{"formula": "cubic ordered In0.25Al0.75P", "sg": "#215", "case": "Y atom occupying an In lattice site, ordered alloy", "xc": "hybrid DFT (HSE06)", "Y–P nearest-neighbour bond length for charge 0 [Å]": 2.64, "Y off-site displacement, q = 0 [Å]": 0.02}